rev-vdW-DF2 gives FeSi-type RuGe (remark: doubtful: it includes the strain energy of another functional's geometry) a heat of formation of -0.2 eV/atom. r2SCAN gives tetragonal Fe5Co2Ni (space group P4/mmm, no. 123) (remark: doubtful: it includes the strain energy of another functional's geometry) a heat of formation of -0.1 eV/atom. r2SCAN gives In2AsSb2P5 (space group I-4m2) a heat of formation of 0.2 eV/atom. HSE06 predicts that orthorhombic Ni2MnFe (space group Pmm2, no. 25) (remark: doubtful: it includes the strain energy of another functional's geometry) has a heat of formation of 0.0 eV/atom. rSCAN predicts that Hf3Ti3CoSb2 (space group P-62m) has a heat of formation of -0.5 eV/atom. HSE06 gives Hf3ZrO8 (space group P-1) a heat of formation of -3.6 eV/atom. r²SCAN-L predicts that tetragonal CoNi3 (space group I4/mmm, no. 139) (remark: doubtful: it includes the strain energy of another functional's geometry) has a heat of formation of 0.0 eV/atom. LDA predicts that orthorhombic TiNbRu2Co2 (space group Imm2, no. 44) (remark: doubtful: it includes the strain energy of another functional's geometry) has a heat of formation of -0.2 eV/atom. LDA gives trigonal W4AgRhAl6 (space group P-3m1, no. 164) (remark: doubtful: it includes the strain energy of another functional's geometry) a heat of formation of -0.1 eV/atom. MACE-MPA-0 (machine-learned potential) gives Zr3TiO (space group Pm-3m) a heat of formation of -1.1 eV/atom. rev-vdW-DF2 predicts that monoclinic NbHfPt2S8 (space group C2/m, no. 12) (remark: doubtful: it includes the strain energy of another functional's geometry) has a heat of formation of -1.0 eV/atom. PBEsol predicts that tetragonal ZrTiFe2Ir2Al2 (space group P-4m2, no. 115) has a heat of formation of -0.8 eV/atom. PBEsol predicts that Pb3Cd3S2Te4 (space group P4mm) has a heat of formation of -0.3 eV/atom. GAM predicts that Ti4CdAg (space group Pmmn) has a heat of formation of 0.0 eV/atom. BEEF-vdW predicts that tetragonal Zr2Co2Sn (space group P4/mbm, no. 127) has a heat of formation of -0.4 eV/atom. HSE06 gives tetragonal WCu2Al (space group P4/mmm, no. 123) a heat of formation of 0.1 eV/atom. BEEF-vdW gives Eu2BiSb2 (space group Immm) (remark: doubtful: it includes the strain energy of another functional's geometry) a heat of formation of -0.7 eV/atom. r²SCAN+rVV10 gives rhombohedral VBSe (space group R-3m, no. 166) a heat of formation of -0.8 eV/atom. r²SCAN+rVV10 predicts that trigonal Ti3ReSe8 (space group P-3m1, no. 164) has a heat of formation of -1.0 eV/atom. r2SCAN gives tetragonal Ag3CuY4Te8 (space group P-4, no. 81) a heat of formation of -0.9 eV/atom. MACE-MPA-0 (machine-learned potential) predicts that MgSc2ZrO (space group P4/mmm) has a heat of formation of -1.2 eV/atom. PET-MAD-S 1.6 (machine-learned potential) predicts that tetragonal TaSi5C6 (space group P-4m2, no. 115) has a heat of formation of -0.2 eV/atom. MACE-MPA-0 (machine-learned potential) predicts that orthorhombic MoCu3 (space group Pmmm, no. 47) (remark: doubtful: it relaxed to a cell whose proportions differ from the given one's by over 8%) has a heat of formation of 0.2 eV/atom. SCAN predicts that AgAlGeO4 (space group I-4) (I-4 order with 33% unlike pairs) (remark: doubtful: it includes the strain energy of another functional's geometry) has a heat of formation of -1.9 eV/atom. rVV10 predicts that rhombohedral Sr2SeI2 (space group R-3m, no. 166) has a heat of formation of -2.1 eV/atom. r²SCAN+D3(BJ) gives ZrSeTe (space group C2) a heat of formation of -1.3 eV/atom. PBEsol predicts that rhombohedral Hg3Zn4S3Te4 (space group R3m, no. 160) has a heat of formation of -0.3 eV/atom. PBEsol predicts that tetragonal In2GeTe (space group I-42d, no. 122) has a heat of formation of -0.1 eV/atom. r2SCAN gives BeMnO2 (space group I-42d) (remark: not the ground state) a heat of formation of -2.4 eV/atom. rVV10 predicts that monoclinic Sn2HfS4Se2 (space group C2/m, no. 12) has a heat of formation of -0.7 eV/atom. HSE06 gives tetragonal Y2CoCu (space group P4/mmm, no. 123) (remark: not the ground state; doubtful) a heat of formation of -0.3 eV/atom. HSE06 predicts that cubic TaSn (space group F-43m, no. 216) has a heat of formation of 1.7 eV/atom.